Calculated properties

[rev-vdW-DF2//r2SCAN+rVV10] ZnF2 (110) surface, reaction ZnCl* + F* + HCl(g) → ZnCl2* + HF(g) at a top Zn atom (originally bonded to 5 F), A = 1.65 nm² per surface cell (remark: not checked against measurements; a state may be metastable): reaction energy of the ligand's uptake = -0.26 eV
[RPBE//r2SCAN+rVV10] am-HfO2 with 6.7 F per nm² of surface, reaction Hf(NMe2)* + F* + Ga(NMe2)3(g) → Hf(NMe2)2* + GaF(NMe2)2(g) at a top Hf atom (originally bonded to 5 F and 1 O), A = 1.19 nm² per surface cell (remark: not checked against measurements; one patch of a glass that a learned potential made; the surface is metastable, as it has a lower form): reaction energy of the ligand's uptake = 0.29 eV
[rev-vdW-DF2//r2SCAN+rVV10] non-crystalline HfOF2, reaction Hf(CH3)* + F* + Al(CH3)3(g) → Hf(CH3)2* + AlF(CH3)2(g) at a top Hf atom (originally bonded to 6 F), A = 1.39 nm² per surface cell (remark: not checked against measurements; one site of one small amorphous model): reaction energy of the ligand's uptake = 0.57 eV
[ωB97M-V//r2SCAN+rVV10] clean amorphous Al2O3 surface, reaction Al(acac)* + Hacac(g) → Al(acac)2* + H* (on O) at a top Al atom (originally bonded to 3 O), A = 1.11 nm² per surface cell (remark: not checked against measurements; a state may be metastable; one patch of a glass that a learned potential made): reaction energy of the ligand's uptake = -2.13 eV
[ωB97M-V//r2SCAN+rVV10] fluorinated m-ZrO2(-111) with 18.0 F/nm², reaction Zr* + F* + HCl(g) → ZrCl* + HF(g) at a top Zr atom (originally bonded to already come out onto the surface, 6.4 Å from its site, and has 6 F), with surface reconstruction, 1.33 nm² surface cell (remark: not checked against measurements; the surface has many rebuilt forms, and lower ones may exist; the surface is metastable, as it has a lower form): reaction energy of the ligand's uptake = 0.23 eV
[r2SCAN+rVV10] Ir(111) with an adatom, reaction IrCl2* + CO(g) → IrCl2(CO)* at the added Ir atom (originally bonded to 3 Ir), 1.59 nm² cell (remark: not checked against measurements; a state may be metastable): reaction energy of the ligand's uptake = -2.33 eV
[ωB97M-V//r2SCAN+rVV10] amorphous AlF3, reaction Al(acac)* + F* + Hacac(g) → Al(acac)2* + HF(g) at a top Al atom (originally bonded to 5 F), 1.39 nm² cell (remark: not checked against measurements; crowded by its periodic images; one site of one small amorphous model): reaction energy of the ligand's uptake = -0.71 eV
[HSE06-D3(BJ)//r2SCAN+rVV10] fluorinated (010)-oriented beta-phase Ga2O3, fluorine areal density 11.6×10¹⁴ cm⁻², reaction Ga* + F* + H2(g) → GaH* + HF(g) at a top Ga atom (originally bonded to 3 F and 2 O), A = 1.37 nm² per surface cell (remark: not checked against measurements; a state may be metastable; the surface is metastable, as it has a lower form): reaction energy of the ligand's uptake = 0.49 eV
[ωB97M-V//r2SCAN+rVV10] LaF3 (0001) surface, reaction La* + pyridine(g) → La(py)* (py = pyridine) at a top La atom (originally bonded to 9 F), A = 1.33 nm² per surface cell (remark: not checked against measurements): reaction energy of the ligand's uptake = -0.96 eV
[HSE06-D3(BJ)//r2SCAN+rVV10] bare Cr2O3(01-12), reaction Cr(acac)* + Hacac(g) → Cr(acac)2* + H* (on O) at a top Cr atom (originally bonded to 5 O), 1.32 nm² cell (remark: not checked against measurements; a state may be metastable; crowded by its periodic images): reaction energy of the ligand's uptake = -1.51 eV
[ωB97M-V//r2SCAN+rVV10] HfF4(100) with an extra HfF4 formula unit, reaction Hf(py)* + pyridine(g) → Hf(py)2* (py = pyridine) at the added Hf atom (originally bonded to 6 F), A = 1.52 nm² per surface cell (remark: not checked against measurements): reaction energy of the ligand's uptake = -1.69 eV
[RPBE//r2SCAN+rVV10] clean hexagonal La2O3(0001) surface, reaction La* + Hhfac(g) → La(hfac)* + H* (on O) at a top La atom (originally bonded to 6 O), A = 1.20 nm² per surface cell (remark: not checked against measurements): reaction energy of the ligand's uptake = -0.55 eV
[ωB97M-V//r2SCAN+rVV10] GaF3(01-12) with an extra GaF3 formula unit, reaction Ga* + F* + Hacac(g) → Ga(acac)* + HF(g) at the added Ga atom (originally bonded to 6 F), A = 2.01 nm² per surface cell (remark: not checked against measurements): reaction energy of the ligand's uptake = -0.98 eV
[r2SCAN+rVV10] CoCl2(10-14) with one added CoCl2 unit, reaction Co* + TMEDA(g) → Co(TMEDA)* (TMEDA = tetramethylethylenediamine) at the added Co atom (originally bonded to 4 Cl), 1.49 nm² cell (remark: not checked against measurements): reaction energy of the ligand's uptake = -2.74 eV
[r2SCAN+rVV10] α-cristobalite SiO2(101) at a surface fluorine density of 4.9 nm⁻², reaction Si* + F* + HCOOH(g) → Si(HCOO)* + HF(g) at a top Si atom (originally bonded to 3 O and 1 F), A = 1.63 nm² per surface cell (remark: not checked against measurements): reaction energy of the ligand's uptake = 0.57 eV
[rev-vdW-DF2//r2SCAN+rVV10] non-crystalline AlOF, reaction Al(CH3)2* + F* + Al(CH3)3(g) → Al(CH3)3* + AlF(CH3)2(g) at a top Al atom (originally bonded to 4 F and 2 O), with surface reconstruction, 1.39 nm² surface cell (remark: not checked against measurements; a state may be metastable; one site of one small amorphous model): reaction energy of the ligand's uptake = 1.29 eV
[HSE06-D3(BJ)//r2SCAN+rVV10] clean (100) surface of NiO, reaction Ni* + Hacnac(g) → Ni(acnac)* + H* (on O) (acnac = 4-iminopent-2-en-2-olate) at a top Ni atom (originally bonded to 5 O), A = 1.38 nm² per surface cell (remark: not checked against measurements): reaction energy of the ligand's uptake = -1.10 eV
[r2SCAN+rVV10] CuCl2 (001) surface, reaction Cu* + NH3(g) → Cu(NH3)* at a top Cu atom (originally bonded to 4 Cl), A = 1.67 nm² per surface cell (remark: not checked against measurements; a lower magnetic state may exist): reaction energy of the ligand's uptake = -0.19 eV
[rev-vdW-DF2//r2SCAN+rVV10] fivefold-coordinated site on ScF3(100), reaction Sc(CH3)2* + F* + Al(CH3)3(g) → Sc(CH3)3* + AlF(CH3)2(g) at a top Sc atom (originally bonded to 5 F), A = 1.62 nm² per surface cell (remark: not checked against measurements): reaction energy of the ligand's uptake = 0.67 eV
[HSE06-D3(BJ)//r2SCAN+rVV10] β-ZrF4(100) carrying one extra ZrF4 formula unit, reaction Zr* + F* + Ga(NMe2)3(g) → Zr(NMe2)* + GaF(NMe2)2(g) at the added Zr atom (originally bonded to 6 F), A = 1.54 nm² per surface cell (remark: not checked against measurements): reaction energy of the ligand's uptake = 0.01 eV
[rev-vdW-DF2//r2SCAN+rVV10] Cu(111) slab with an adatom, reaction CuCl* + PF3(g) → CuCl(PF3)* at the added Cu atom (originally bonded to 3 Cu), A = 1.37 nm² per surface cell (remark: not checked against measurements): reaction energy of the ligand's uptake = -0.87 eV
[RPBE//r2SCAN+rVV10] HfF4(100) with an extra HfF4 formula unit, reaction Hf* + pyridine(g) → Hf(py)* (py = pyridine) at the added Hf atom (originally bonded to 6 F), A = 1.52 nm² per surface cell (remark: not checked against measurements): reaction energy of the ligand's uptake = -0.43 eV
[HSE06-D3(BJ)//r2SCAN+rVV10] bare wz-ZnO(10-10), reaction ZnCl2(NH3)* + NH3(g) → ZnCl2(NH3)2* at a top Zn atom (originally bonded to 3 O), A = 1.34 nm² per surface cell (remark: not checked against measurements; a state may be metastable): reaction energy of the ligand's uptake = -1.25 eV
[r2SCAN+rVV10] clean bixbyite In2O3(111), reaction InCl3* + DME(g) → InCl3(DME)* (DME = 1,2-dimethoxyethane) at a top In atom (originally bonded to 5 O), A = 1.78 nm² per surface cell (remark: not checked against measurements; a state may be metastable; the last uptake includes an O atom's return to its site): reaction energy of the ligand's uptake = -1.11 eV
[rev-vdW-DF2//r2SCAN+rVV10] YF3(010), reaction Y(acac)2* + F* + Hacac(g) → Y(acac)3* + HF(g) at a top Y atom (originally bonded to 8 F), 1.66 nm² cell (remark: not checked against measurements; a state may be metastable): reaction energy of the ligand's uptake = 0.65 eV
[HSE06-D3(BJ)//r2SCAN+rVV10] fluorinated m-ZrO2(-111) with 18.0 F/nm², reaction ZrBr3* + F* + SiBr4(g) → ZrBr4* + SiFBr3(g) at a top Zr atom (originally bonded to already come out onto the surface, 6.4 Å from its site, and has 6 F), with surface reconstruction, 1.33 nm² surface cell (remark: not checked against measurements; a state may be metastable; includes a rearrangement of the surface; the surface has many rebuilt forms, and lower ones may exist; the surface is metastable, as it has a lower form): reaction energy of the ligand's uptake = -0.23 eV
[ωB97M-V//r2SCAN+rVV10] SnF4 (001) surface, reaction Sn* + pyridine(g) → Sn(py)* (py = pyridine) at a top Sn atom (originally bonded to 6 F), A = 1.65 nm² per surface cell (remark: not checked against measurements): reaction energy of the ligand's uptake = -1.86 eV
[r2SCAN+rVV10] NiCl2 (10-14) surface, reaction Ni* + Cl* + Hacac(g) → Ni(acac)* + HCl(g) at a top Ni atom (originally bonded to 5 Cl), A = 1.44 nm² per surface cell (remark: not checked against measurements): reaction energy of the ligand's uptake = 0.16 eV
[RPBE//r2SCAN+rVV10] InF3 (01-12) surface, reaction In(Me2amd)* + F* + H(Me2amd)(g) → In(Me2amd)2* + HF(g) (Me2amd = N,N'-dimethylacetamidinate) at a top In atom (originally bonded to 6 F), A = 1.17 nm² per surface cell (remark: not checked against measurements; a state may be metastable): reaction energy of the ligand's uptake = 2.06 eV
[r2SCAN+rVV10] CdF2(111), reaction Cd(CH3)* + F* + CH4(g) → Cd(CH3)2* + HF(g) at a top Cd atom (originally bonded to 7 F), 1.50 nm² cell (remark: not checked against measurements; a state may be metastable): reaction energy of the ligand's uptake = 2.98 eV
[rev-vdW-DF2//r2SCAN+rVV10] MgF2 (110) surface, reaction Mg(NH3)* + NH3(g) → Mg(NH3)2* at a top Mg atom (originally bonded to 5 F), A = 1.58 nm² per surface cell (remark: not checked against measurements; a state may be metastable): reaction energy of the ligand's uptake = -0.08 eV
[rev-vdW-DF2//r2SCAN+rVV10] bare rutile-phase SnO2(110) slab, reaction Sn* + CH3COOH(g) → Sn(CH3COO)* + H* (on O) at a top Sn atom (originally bonded to 5 O), A = 1.29 nm² per surface cell (remark: not checked against measurements; sensitive to the slab's thickness): reaction energy of the ligand's uptake = -2.65 eV